Calculated properties

According to HSE06, normal Al-O bond near the interface of a-Al₂O₃ on a-InGaZn₄O₇ (2.9 Å into the amorphous Al2O3 from interface 1, total charge 0, reaction: Al-O + H2 → Al-H + H-O) (remark: one path at one site in one model; the reactants have a lower arrangement; not checked against measurements) has an initial-state energy, E_IS, with the lone neutral site and H₂ in the gas phase as the energy zero of 1.26 eV. At the HSE06 level, an O vacancy near the interface of amorphous HfO2 on amorphous In2O3 (0.6 Å into the amorphous In2O3 from interface 1, total charge 0, reaction: the O vacancy + H2 → 2 H on its cations) (remark: one path at one site in one model; not checked against measurements) shows an initial-state energy, E_IS, with the lone neutral site and H₂ in the gas phase as the energy zero of 0.68 eV, an energy of the transition state with respect to the neutral site plus free H₂ of 1.87 eV and an E_FS relative to neutral site + H₂(g) of 0.76 eV. At the RPBE level, normal Hf-O bond near the interface of a-HfO₂ on a-In₃GaZn₂O₈ (1.7 Å into the amorphous HfO2 from interface 1, total charge 0, reaction: among the atoms of Hf-O + H2, a step that breaks Zn-O and H-H and forms In-H, Zn-O and O-H) (remark: one path at one site in one model; not checked against measurements) shows an initial-state energy, E_IS, with the lone neutral site and H₂ in the gas phase as the energy zero of 0.70 eV and an E_FS relative to neutral site + H₂(g) of 0.74 eV. According to HISS, an S vacancy near the interface of h-BN on monolayer MoS2 (1.5 Å into the monolayer MoS2 from interface 1, total charge 0, reaction: the S vacancy + H2 → 2 H on its cations) (remark: one path at one site in one model; may include a change elsewhere in the stack; a lower spin state wasn't relaxed; not checked against measurements) has an initial-state energy, E_IS, with the lone neutral site and H₂ in the gas phase as the energy zero of 0.46 eV, an energy of the transition state with respect to the neutral site plus free H₂ of 0.56 eV and an E_FS relative to neutral site + H₂(g) of -0.37 eV. At the r²SCAN+rVV10 level, missing O atom near the interface of amorphous Al₂O₃ with amorphous In₃GaZn₂O₈ (1.3 Å into the amorphous In3GaZn2O8 from interface 1, total charge 0, reaction: the O vacancy + H2 → 2 H on its cations) (remark: one path at one site in one model; not checked against measurements) shows an initial-state energy, E_IS, with the lone neutral site and H₂ in the gas phase as the energy zero of 0.12 eV, an energy of the transition state with respect to the neutral site plus free H₂ of 0.75 eV and an E_FS relative to neutral site + H₂(g) of -0.56 eV. At the r2SCAN level, an O vacancy near the interface of nitrided SiO2 on Si(001) (1.2 Å into the amorphous SiO2 from interface 1, total charge 0, reaction: Si-Si + H2 → Si-H + H-Si) (remark: one path at one site in one model; not checked against measurements) shows an initial-state energy, E_IS, with the lone neutral site and H₂ in the gas phase as the energy zero of 0.02 eV, an energy of the transition state with respect to the neutral site plus free H₂ of 2.35 eV and an E_FS relative to neutral site + H₂(g) of 0.21 eV. According to RPBE, a regular Ga-O bond near the interface of Al2O3 on Ga-terminated GaAs(001) (0.6 Å into the amorphous Al2O3 from interface 1, the upper cation-terminated (001) face of GaAs against Al2O3, total charge 0, reaction: Ga-O + H2 → Ga-H + H-O) (remark: one path at one site in one model; not checked against measurements) has an initial-state energy, E_IS, with the lone neutral site and H₂ in the gas phase as the energy zero of 0.95 eV, an energy of the transition state with respect to the neutral site plus free H₂ of 1.92 eV and an E_FS relative to neutral site + H₂(g) of 1.59 eV. According to HSE06, an O vacancy near the interface of GeO2 on Ge(001) (0.6 Å into the amorphous GeO2 from interface 1, total charge 0, reaction: Ge-Ge + H2 → Ge-H + H-Ge) (remark: one path at one site in one model; the bonds that change differ from those named; may include a change elsewhere in the stack; not checked against measurements) has an initial-state energy, E_IS, with the lone neutral site and H₂ in the gas phase as the energy zero of 0.26 eV, an energy of the transition state with respect to the neutral site plus free H₂ of 1.33 eV and an E_FS relative to neutral site + H₂(g) of -0.54 eV. According to RPBE, a regular Si-Si bond near the interface of SiO2 on relaxed Si0.25Ge0.75(001) (0.7 Å into the Si0.25Ge0.75 from interface 2, total charge 0, reaction: Si-Si + H2 → Si-H + H-Si) (remark: one path at one site in one model; not checked against measurements) has an initial-state energy, E_IS, with the lone neutral site and H₂ in the gas phase as the energy zero of 1.71 eV and an E_FS relative to neutral site + H₂(g) of 1.35 eV. At the r²SCAN+rVV10 level, normal Si-O bond near the interface of a-HfO₂ on a-SiO₂ (1.3 Å into the amorphous SiO2 from interface 1, total charge 0, reaction: Si-O + H2 → Si-H + H-O) (remark: one path at one site in one model; not checked against measurements) shows an initial-state energy, E_IS, with the lone neutral site and H₂ in the gas phase as the energy zero of -0.11 eV and an energy of the transition state with respect to the neutral site plus free H₂ of 3.81 eV. According to HSE06, an O vacancy near the interface of amorphous SiO2 on amorphous InGaZnO4 (0.1 Å into the amorphous SiO2 from interface 2, total charge 0, reaction: the O vacancy + H2 → 2 H on its cations) (remark: one path at one site in one model; not checked against measurements) has an initial-state energy, E_IS, with the lone neutral site and H₂ in the gas phase as the energy zero of 0.50 eV, an energy of the transition state with respect to the neutral site plus free H₂ of 1.85 eV and an E_FS relative to neutral site + H₂(g) of -0.38 eV. At the RPBE level, a regular Ga-O bond near the interface of amorphous Al2O3 on amorphous InGaZnO4 (2.3 Å into the amorphous InGaZnO4 from interface 1, total charge 0, reaction: among the atoms of Ga-O + H2, a step that breaks Ga-O, In-O, In-O, In-O, Zn-O, Zn-O, Zn-O, O-Al and H-H and forms In-O, In-O, Zn-O, Zn-H, Zn-O, O-H and O-Al) (remark: one path at one site in one model; may include a change elsewhere in the stack; not checked against measurements) shows an initial-state energy, E_IS, with the lone neutral site and H₂ in the gas phase as the energy zero of 0.98 eV and an E_FS relative to neutral site + H₂(g) of 1.90 eV. At the HISS level, near-interface regular Si-Si bond in Si₄O₅N₂ on Si(001) (0.1 Å into the amorphous Si4O5N2 from interface 2, total charge 0, reaction: Si-Si + H2 → Si-H + H-Si) (remark: one path at one site in one model; not checked against measurements) shows an initial-state energy, E_IS, with the lone neutral site and H₂ in the gas phase as the energy zero of 0.25 eV and an E_FS relative to neutral site + H₂(g) of 1.34 eV. According to r2SCAN, missing O atom near the interface of amorphous HfO₂ with amorphous InGaZn₄O₇ (2.9 Å into the amorphous InGaZn4O7 from interface 2, total charge 0, reaction: the O vacancy + H2 → 2 H on its cations) (remark: one path at one site in one model; the reactants have a lower arrangement; not checked against measurements) has an initial-state energy, E_IS, with the lone neutral site and H₂ in the gas phase as the energy zero of 0.61 eV. According to r²SCAN+rVV10, a regular Ga-O bond near the interface of amorphous Al2O3 on β-Ga2O3(-201) (1.8 Å into the β-Ga2O3 from interface 1, total charge 0, reaction: Ga-O + H2 → Ga-H + H-O) (remark: one path at one site in one model; an end point may not be fully relaxed; the reactants have a lower arrangement; not checked against measurements) has an initial-state energy, E_IS, with the lone neutral site and H₂ in the gas phase as the energy zero of 2.06 eV. According to r2SCAN, an O vacancy near the interface of amorphous Al2O3 on bixbyite In2O3(001) (2.4 Å into the bixbyite In2O3 from interface 1, total charge 0, reaction: the O vacancy + H2 → 2 H on its cations) (remark: one path at one site in one model; not checked against measurements) has an initial-state energy, E_IS, with the lone neutral site and H₂ in the gas phase as the energy zero of 1.45 eV and an energy of the transition state with respect to the neutral site plus free H₂ of 1.85 eV.